First-principles data

tetragonal CuIr3La2Si4 [#115] by r²SCAN => La 5d electron count per atom (filled states) 2.3, normalized first moment of the occupied La 5d projected density of states about E_F -2.92 eV, La 4f electron count per atom (filled states) 0.2, normalized first moment of the occupied La 4f projected density of states about E_F -2.09 eV, Ir 5d electron count per atom (filled states) 8.1, normalized first moment of the occupied Ir 5d projected density of states about E_F -3.14 eV
trigonal IrTiScO6 [#163] by r²SCAN => absolute value of the nuclear quadrupole coupling constant of titanium 5.17 MHz, highest nuclear quadrupole resonance frequency of titanium 1.11 MHz, EFG V_zz (O) 7.00 ×10²¹ V/m², electric field gradient asymmetry η at the oxygen nucleus 0.14, absolute value of the nuclear quadrupole coupling constant of oxygen 4.33 MHz, highest nuclear quadrupole resonance frequency of oxygen 1.29 MHz
orthorhombic Pt2ZrSc [#38] by r²SCAN => calculated band gap with SOC 0.00 eV
monoclinic CuNiHf4P2 [#6] by r²SCAN => electronic DOS at the Fermi energy 0.62 per eV per atom
tetragonal CuTl2Br4 [#123] by r²SCAN+U+rVV10 => EFG V_zz (Br) 24.9 ×10²¹ V/m², electric field gradient asymmetry η at the bromine nucleus 0.22, absolute value of the nuclear quadrupole coupling constant of bromine 186 MHz, highest nuclear quadrupole resonance frequency of bromine 93.7 MHz
Mg2Co5GaB2 [P4/mbm] by r²SCAN => absolute value of the nuclear quadrupole coupling constant of gallium 15.4 MHz, highest nuclear quadrupole resonance frequency of gallium 7.70 MHz, EFG V_zz (B) 0.26 ×10²¹ V/m², electric field gradient asymmetry η at the boron nucleus 0.08, absolute value of the nuclear quadrupole coupling constant of boron 0.253 MHz, highest nuclear quadrupole resonance frequency of boron 0.127 MHz
trigonal W2V4Nb3 [#164] by r²SCAN => ΔH_f 0.01 eV atom⁻¹
rhombohedral HgK2Rb2Sb2 [#166] by r²SCAN+rVV10 => density of states effective mass for electrons 0.27 m₀, effective density of states at the conduction band edge at 300 K 3.5e+18 cm⁻³, gap to the next-higher conduction band 1.18 eV, hole effective mass m_h* 2.3 m₀, valence-band density-of-states effective mass 5.5 m₀, N_V (300 K) 3.3e+20 cm⁻³